According to DFT-r2SCAN, the H–vacancy complex ($\mathrm{H_{i}}$–$\mathrm{v_{O}}$) in beta-Ga$_2$O$_3$ (on the O site with 3 Ga neighbours at a mean 1.91 Å, net spin 1 μB at charge +2 and 0 μB at charge +1, in a metastable form at charge +1) (remark: one charge is never the lowest (negative U); the pair isn't bound at some charges) has a mass-weighted displacement ΔQ between the charge states (+2/+1) of 3.64 amu^½ Å and a largest displacement of an atom between the charge states (+2/+1) of 0.31 Å. According to PBEsol at r²SCAN's lattice, interstitial O in α-quartz SiO2 (P3221) (charge +1, C1 symmetry, atom: the defect's O, with 1 O and 1 Si as neighbours) has a single-atom (Einstein) wavenumber (stiffest axis, with all other atoms held) of 841 cm-1.